Calculated properties

[HSE06 hybrid DFT] In₄AlP₃Sb₂ (space group I4̄m2, tetragonal), In-site Ga (next to 4 P), substitution level 1/12: ΔE_sub = -0.1 eV
[DFT (PBEsol)] ScHfSb (space group P4/nmm, tetragonal), Sc-site W, substitution level 1/8: ΔE_sub = 3.2 eV
[DFT-LDA] HfZr₂SnS₈ (space group P3m1, trigonal), S-site Cl (site 1 of 8), substitution level 1/24 (remark: doubtful: it includes the strain energy of another functional's geometry): ΔE_sub = -0.4 eV
[HSE06 hybrid DFT] NbIr3 (space group Pm-3m), Pb substituting for Ir, 1 in 24: ΔE_sub = 3.2 eV